RbMgInBr6 (space group P312) by r²SCAN+D3(BJ)-ATM -> theoretical minimum direct energy gap 3.424 eV
trigonal GaK2O2F (space group P-3m1) by LDA -> theoretical minimum direct energy gap 3.391 eV
monoclinic Mg3RbKGeP4 (space group P2), under uniaxial strain of +1.2% in the [001] direction by HSE06 -> theoretical minimum direct energy gap 2.021 eV, elastic strain energy 0.274 meV/atom, stress along the uniaxial loading direction (positive for tension) 0.279 GPa
rhombohedral ZnYAsS (space group R-3m) by HSE06+D3(BJ) -> theoretical minimum direct energy gap 1.070 eV, hole effective mass (harmonic mean over directions) 0.386 mₑ, Voigt–Reuss–Hill shear modulus 32.28 GPa, Hill-averaged Young's modulus 85.02 GPa, second-order elastic constant C11 120.4 GPa, second-order elastic constant C12 63.52 GPa
Bi4Se3O4 (space group Amm2), -3.6% biaxial strain in the (010) plane, other dimensions held by mBJ -> theoretical minimum direct energy gap 1.939 eV
trigonal ordered In0.25Al0.75N (space group P3m1), +1.6% (0001) biaxial strain by GLLB-SC -> theoretical minimum direct energy gap 2.795 eV
rhombohedral Zn2Pb3Se5 (space group R3m), +2% (0001) biaxial strain by HLE17 -> theoretical minimum direct energy gap 1.331 eV
rhombohedral ZrAg2Cl6 (space group R-3) by MGGAC -> theoretical minimum direct energy gap 3.147 eV
orthorhombic InSc2YN4 (space group Cmmm) by revTPSS -> theoretical minimum direct energy gap 0.786 eV
monoclinic Bi2RbNaS4 (space group C2) by DSH -> theoretical minimum direct energy gap 2.828 eV
Ca4P2O (space group I4/mmm) by HSEsol -> theoretical minimum direct energy gap 2.267 eV
Cd2SSe (space group R3m), -3% biaxial strain in the (0001) plane by HSEsol -> theoretical minimum direct energy gap 1.393 eV